crystal & symmetry & functional & result \\
\hline
LiIr & No. 187 & the Boltzmann equation for a metal (on r2SCAN's electron-phonon coupling, with PBEsol's spin-orbit correction) & mean free path of electrons at 300 K in r2SCAN, with any correction for spin-orbit coupling 7.0 nm; phonon-limited resistivity at 300 K in r2SCAN, with any correction for spin-orbit coupling 16.21 μΩ cm; resistivity at 300 K of a square wire 8 nm wide in r2SCAN, with any correction for spin-orbit coupling 16.2 μΩ cm; Drude lifetime of the electrons at 300 K in r2SCAN, with any correction for spin-orbit coupling 9.6 fs; ratio of the highest to the lowest resistivity by direction 98.72; phonon-limited resistivity at 300 K along the best direction 10.86 μΩ cm \\
VTc$_2$Si & No. 225 & phonons alone in r2SCAN, at 300 K & mean free path of electrons at 300 K in r2SCAN, with any correction for spin-orbit coupling 9.7 nm; phonon-limited resistivity at 300 K in r2SCAN, with any correction for spin-orbit coupling 11.77 μΩ cm \\
HfNb$_2$C$_3$ & No. 164 & the Boltzmann equation for a metal (on r2SCAN's electron-phonon coupling, with PBEsol's spin-orbit correction) & mean free path of electrons at 300 K in r2SCAN, with any correction for spin-orbit coupling 4.4 nm; phonon-limited resistivity at 300 K 29.86 μΩ cm; resistivity at 300 K of a square wire 8 nm wide in r2SCAN, with any correction for spin-orbit coupling 43.0 μΩ cm; Drude lifetime of the electrons at 300 K in r2SCAN, with any correction for spin-orbit coupling 5.8 fs; ratio of the highest to the lowest resistivity by direction in r2SCAN, with any correction for spin-orbit coupling 1.12; phonon-limited resistivity at 300 K along the best direction in r2SCAN, with any correction for spin-orbit coupling 28.76 μΩ cm \\
Y3MgRh4 & R-3m & phonons alone in r2SCAN, at 300 K & mean free path of electrons at 300 K in r2SCAN, with any correction for spin-orbit coupling 28.1 nm; phonon-limited resistivity at 300 K 5.82 μΩ cm \\
Cu$_3$HfTe$_4$ & No. 215 & the Boltzmann equation for a metal (on r2SCAN's electron-phonon coupling, with PBEsol's spin-orbit correction) & mean free path of electrons at 300 K in r2SCAN, with any correction for spin-orbit coupling 3.1 nm; phonon-limited resistivity at 300 K 99.41 μΩ cm; resistivity at 300 K of a square wire 8 nm wide in r2SCAN, with any correction for spin-orbit coupling 118.8 μΩ cm; Drude lifetime of the electrons at 300 K in r2SCAN, with any correction for spin-orbit coupling 10.5 fs; ratio of the highest to the lowest resistivity by direction in r2SCAN, with any correction for spin-orbit coupling 1.00; phonon-limited resistivity at 300 K along the best direction in r2SCAN, with any correction for spin-orbit coupling 99.41 μΩ cm \\
SrAuIn$_3$ & No. 107 & the Boltzmann equation for a metal (on r2SCAN's electron-phonon coupling, with PBEsol's spin-orbit correction) & mean free path of electrons at 300 K in r2SCAN, with any correction for spin-orbit coupling 9.2 nm; phonon-limited resistivity at 300 K 16.93 μΩ cm; resistivity at 300 K of a square wire 8 nm wide in r2SCAN, with any correction for spin-orbit coupling 31.5 μΩ cm; Drude lifetime of the electrons at 300 K in r2SCAN, with any correction for spin-orbit coupling 9.7 fs; ratio of the highest to the lowest resistivity by direction in r2SCAN, with any correction for spin-orbit coupling 1.25; phonon-limited resistivity at 300 K along the best direction in r2SCAN, with any correction for spin-orbit coupling 15.79 μΩ cm \\
SrPtIn & No. 62 & the Boltzmann equation for a metal (on r2SCAN's electron-phonon coupling, with PBEsol's spin-orbit correction) & mean free path of electrons at 300 K in r2SCAN, with any correction for spin-orbit coupling 7.3 nm; phonon-limited resistivity at 300 K in r2SCAN, with any correction for spin-orbit coupling 30.96 μΩ cm; resistivity at 300 K of a square wire 8 nm wide in r2SCAN, with any correction for spin-orbit coupling 29.8 μΩ cm; Drude lifetime of the electrons at 300 K 12.6 fs; ratio of the highest to the lowest resistivity by direction in r2SCAN, with any correction for spin-orbit coupling 2.33; phonon-limited resistivity at 300 K along the best direction in r2SCAN, with any correction for spin-orbit coupling 19.61 μΩ cm \\
Ti$_2$NbSi$_2$ & No. 127 & phonons alone in r2SCAN, at 300 K & mean free path of electrons at 300 K in r2SCAN, with any correction for spin-orbit coupling 9.5 nm; phonon-limited resistivity at 300 K in r2SCAN, with any correction for spin-orbit coupling 19.17 μΩ cm \\
Ta$_3$SiC$_2$ & No. 194 & the Boltzmann equation for a metal (on r2SCAN's electron-phonon coupling, with PBEsol's spin-orbit correction) & mean free path of electrons at 300 K in r2SCAN, with any correction for spin-orbit coupling 2.5 nm; phonon-limited resistivity at 300 K in r2SCAN, with any correction for spin-orbit coupling 55.11 μΩ cm; resistivity at 300 K of a square wire 8 nm wide in r2SCAN, with any correction for spin-orbit coupling 55.9 μΩ cm; Drude lifetime of the electrons at 300 K 4.19 fs; ratio of the highest to the lowest resistivity by direction in r2SCAN, with any correction for spin-orbit coupling 1.15; phonon-limited resistivity at 300 K along the best direction in r2SCAN, with any correction for spin-orbit coupling 50.26 μΩ cm \\
SrNi$_2$P$_4$ & No. 70 & phonons alone in r2SCAN, at 300 K & mean free path of electrons at 300 K in r2SCAN, with any correction for spin-orbit coupling 6.6 nm; phonon-limited resistivity at 300 K 42.04 μΩ cm \\
TaNi5Zn2 & I4/mmm & the Boltzmann equation for a metal (on r2SCAN's electron-phonon coupling, with PBEsol's spin-orbit correction) & mean free path of electrons at 300 K in r2SCAN, with any correction for spin-orbit coupling 11.7 nm; phonon-limited resistivity at 300 K in r2SCAN, with any correction for spin-orbit coupling 20.65 μΩ cm; resistivity at 300 K of a square wire 8 nm wide in r2SCAN, with any correction for spin-orbit coupling 27.1 μΩ cm; Drude lifetime of the electrons at 300 K in r2SCAN, with any correction for spin-orbit coupling 25.2 fs; ratio of the highest to the lowest resistivity by direction 1.80; phonon-limited resistivity at 300 K along the best direction 17.59 μΩ cm \\
La$_8$Ge$_5$S & No. 82 & phonons alone in r2SCAN, at 300 K & mean free path of electrons at 300 K in r2SCAN, with any correction for spin-orbit coupling 1.1 nm; phonon-limited resistivity at 300 K in r2SCAN, with any correction for spin-orbit coupling 350.05 μΩ cm \\
SrSn3 & R-3m & the Boltzmann equation for a metal (on r2SCAN's electron-phonon coupling, with PBEsol's spin-orbit correction) & mean free path of electrons at 300 K in r2SCAN, with any correction for spin-orbit coupling 3.4 nm; phonon-limited resistivity at 300 K in r2SCAN, with any correction for spin-orbit coupling 96.87 μΩ cm; resistivity at 300 K of a square wire 8 nm wide in r2SCAN, with any correction for spin-orbit coupling 107.1 μΩ cm; Drude lifetime of the electrons at 300 K in r2SCAN, with any correction for spin-orbit coupling 5.1 fs; ratio of the highest to the lowest resistivity by direction 1.25; phonon-limited resistivity at 300 K along the best direction 83.98 μΩ cm \\
BaPd$_2$In & No. 59 & phonons alone in r2SCAN, at 300 K & mean free path of electrons at 300 K in r2SCAN, with any correction for spin-orbit coupling 14.7 nm; phonon-limited resistivity at 300 K 13.85 μΩ cm \\
ZrNb4C4 & I4/m & phonons alone in r2SCAN, at 300 K & mean free path of electrons at 300 K in r2SCAN, with any correction for spin-orbit coupling 3.8 nm; phonon-limited resistivity at 300 K in r2SCAN, with any correction for spin-orbit coupling 38.82 μΩ cm \\
Li8CaCd4 & I4/mmm & phonons alone in r2SCAN, at 300 K & mean free path of electrons at 300 K in r2SCAN, with any correction for spin-orbit coupling 7.3 nm; phonon-limited resistivity at 300 K 16.89 μΩ cm \\
Mg$_2$Ag & No. 139 & phonons alone in r2SCAN, at 300 K & mean free path of electrons at 300 K in r2SCAN, with any correction for spin-orbit coupling 26.2 nm; phonon-limited resistivity at 300 K in r2SCAN, with any correction for spin-orbit coupling 4.56 μΩ cm \\
Zr$_5$N$_2$ & No. 15 & phonons alone in r2SCAN, at 300 K & mean free path of electrons at 300 K in r2SCAN, with any correction for spin-orbit coupling 3.1 nm; phonon-limited resistivity at 300 K in r2SCAN, with any correction for spin-orbit coupling 97.87 μΩ cm \\
Sc$_4$GeTe$_3$ & No. 139 & the Boltzmann equation for a metal (on r2SCAN's electron-phonon coupling, with PBEsol's spin-orbit correction) & mean free path of electrons at 300 K in r2SCAN, with any correction for spin-orbit coupling 6.3 nm; phonon-limited resistivity at 300 K in r2SCAN, with any correction for spin-orbit coupling 32.51 μΩ cm; resistivity at 300 K of a square wire 8 nm wide in r2SCAN, with any correction for spin-orbit coupling 38.5 μΩ cm; Drude lifetime of the electrons at 300 K in r2SCAN, with any correction for spin-orbit coupling 11.8 fs; ratio of the highest to the lowest resistivity by direction 2.10; phonon-limited resistivity at 300 K along the best direction 26.82 μΩ cm \\
Dy$_3$Ni$_7$Be$_2$ & No. 166 & phonons alone in r2SCAN, at 300 K & mean free path of electrons at 300 K in r2SCAN, with any correction for spin-orbit coupling 8.6 nm; phonon-limited resistivity at 300 K in r2SCAN, with any correction for spin-orbit coupling 24.38 μΩ cm \\
ScSn2 & Cmcm & the Boltzmann equation for a metal (on r2SCAN's electron-phonon coupling, with PBEsol's spin-orbit correction) & mean free path of electrons at 300 K in r2SCAN, with any correction for spin-orbit coupling 7.8 nm; phonon-limited resistivity at 300 K 20.55 μΩ cm; resistivity at 300 K of a square wire 8 nm wide in r2SCAN, with any correction for spin-orbit coupling 29.3 μΩ cm; Drude lifetime of the electrons at 300 K in r2SCAN, with any correction for spin-orbit coupling 9.8 fs; ratio of the highest to the lowest resistivity by direction in r2SCAN, with any correction for spin-orbit coupling 1.78; phonon-limited resistivity at 300 K along the best direction in r2SCAN, with any correction for spin-orbit coupling 15.37 μΩ cm \\
Nb$_2$Cu & No. 69 & phonons alone in r2SCAN, at 300 K & mean free path of electrons at 300 K in r2SCAN, with any correction for spin-orbit coupling 5.5 nm; phonon-limited resistivity at 300 K in r2SCAN, with any correction for spin-orbit coupling 19.01 μΩ cm \\
CaZrAs$_2$ & No. 166 & phonons alone in r2SCAN, at 300 K & mean free path of electrons at 300 K in r2SCAN, with any correction for spin-orbit coupling 13.6 nm; phonon-limited resistivity at 300 K in r2SCAN, with any correction for spin-orbit coupling 49.10 μΩ cm \\
Ti$_4$GaC$_3$ MAX phase & - & phonons alone in r2SCAN, at 300 K & mean free path of electrons at 300 K in r2SCAN, with any correction for spin-orbit coupling 13.4 nm; phonon-limited resistivity at 300 K in r2SCAN, with any correction for spin-orbit coupling 19.20 μΩ cm \\